Task: estimate the SCAN result for tetragonal MgTa2Sn (P4/mmm) (on the lattice of MgZr2Sn).
Answer: electronic DOS in a window of about ±0.2 eV centered on the Fermi energy 0.506 states/eV per atom and mean Fermi velocity ⟨vF⟩ 4.462 10⁵ m/s

Task: estimate the LAK result for AuSn2Sb (R-3m) (+3% biaxial strain in the (0001) plane).
Answer: electronic DOS in a window of about ±0.2 eV centered on the Fermi energy 0.419 states/eV per atom, mean Fermi velocity ⟨vF⟩ 9.337 10⁵ m/s, energy difference ΔE with respect to the unstrained lattice 7.600 meV per atom and average in-plane normal stress (+ tensile, − compressive) 1.336 GPa

Task: estimate the DFT-PBEsol result for TiNi2 (Cmcm) (+2% uniaxial strain along [010], other dimensions held) (remark: doubtful: the average over energy may be far from the value at the Fermi level itself, and can even change the other way).
Answer: electronic DOS in a window of about ±0.2 eV centered on the Fermi energy 0.904 states/eV per atom

Q: What does r2SCAN+SOC give for cubic ScAu2Ga (Fm-3m)?
A: The electronic DOS in a window of about ±0.2 eV centered on the Fermi energy is 0.402 states/eV per atom and the mean Fermi velocity ⟨vF⟩ is 7.763 10⁵ m/s.

Q: What does MS0 give for MgNi (R-3m)?
A: The electronic DOS in a window of about ±0.2 eV centered on the Fermi energy is 0.731 states/eV per atom.

Task: estimate the DFT-PBEsol result for YTa2Ge2 (I4/mmm).
Answer: electronic DOS in a window of about ±0.2 eV centered on the Fermi energy 0.293 states/eV per atom, ħω_p (directional average) 4.231 eV, basal-plane Drude plasma energy ħω_p 4.730 eV, intraband plasma frequency ωp (E ∥ c) 2.992 eV, ρ0λ averaged over transport directions 18.77 10⁻¹⁶ Ω m² and resistivity–mean free path product in the basal plane 15.70 10⁻¹⁶ Ω m²

Q: What does r2SCAN+D3(BJ) give for Sc3Ru2Si (P4/mmm)?
A: The electronic DOS in a window of about ±0.2 eV centered on the Fermi energy is 0.354 states/eV per atom.

Task: estimate the LDA (VWN) result for tetragonal Y2CuSn (P4/mmm).
Answer: electronic DOS in a window of about ±0.2 eV centered on the Fermi energy 0.924 states/eV per atom and mean Fermi velocity ⟨vF⟩ 2.890 10⁵ m/s

Task: estimate the r2SCAN+SOC result for tetragonal YV2Ga2 (I4/mmm) (at 20 GPa).
Answer: electronic DOS in a window of about ±0.2 eV centered on the Fermi energy 0.818 states/eV per atom

Task: estimate the SCAN result for monoclinic VSnS3Se (Pm).
Answer: electronic DOS in a window of about ±0.2 eV centered on the Fermi energy 0.304 states/eV per atom, spin polarisation near the Fermi level 75.37 % and highest spin magnetic moment among all atomic sites 1.255 Bohr magnetons

Task: estimate the DFT-PBEsol result for AgAl5 (C2/m) (on the lattice of NiAl5).
Answer: electronic DOS in a window of about ±0.2 eV centered on the Fermi energy 0.368 states/eV per atom and ρ0λ averaged over transport directions 7.157 10⁻¹⁶ Ω m²

Task: estimate the rMS-RPBEl result for tetragonal LaScPt2Zn (I-4m2) (-3% biaxial strain in the (001) plane).
Answer: electronic DOS in a window of about ±0.2 eV centered on the Fermi energy 0.642 states/eV per atom, energy difference ΔE with respect to the unstrained lattice 17.36 meV per atom and average in-plane normal stress (+ tensile, − compressive) -4.439 GPa